First-principles data

monoclinic CoP2 (P21/c, No. 14)
functional: r²SCAN
net moment: 0.00 μB per atom

Cs2Rh2Cd4Br (P4/mmm)
functional: r²SCAN
net moment: 0.00 μB per atom

Zn(NO3)2 (R-3)
functional: r²SCAN+rVV10
net moment: 0.00 μB per atom

rhombohedral Mg3In2N (R-3m, No. 166)
functional: r²SCAN
net moment: 0.00 μB per atom

cubic Cs2NiVBr6 (Fm-3m, No. 225)
functional: r²SCAN+U+rVV10
net moment: 0.50 μB per atom

rhombohedral LuMg2SbO6 (R3, No. 146)
functional: r²SCAN
net moment: 0.00 μB per atom

orthorhombic BaTe3 (Cmcm, No. 63)
functional: r²SCAN+rVV10
net moment: 0.00 μB per atom

rhombohedral Sc3Al2C2PO2 (R-3m, No. 166)
functional: r²SCAN
net moment: 0.00 μB per atom

Sc4Ni3 (I4/mmm)
functional: r²SCAN
net moment: 0.00 μB per atom

SnO (Iba2)
functional: optB86b-vdW
net moment: 0.00 μB per atom

hexagonal Ba3FeN3 (P63/m, No. 176)
functional: r²SCAN
net moment: 0.00 μB per atom

rhombohedral BaCa(CO3)2 (R-3, No. 148)
functional: r²SCAN
net moment: 0.00 μB per atom

rhombohedral K2Sr2N (R-3m, No. 166)
functional: r²SCAN+rVV10
net moment: 0.00 μB per atom

tetragonal Nb2Te (P4/mmm, No. 123)
functional: DFT-LDA
net moment: 0.00 μB per atom

cubic Zr2RhCu (Fm-3m, No. 225)
functional: r²SCAN
net moment: 0.00 μB per atom

hexagonal MoTe2
functional: r²SCAN+rVV10
net moment: 0.00 μB per atom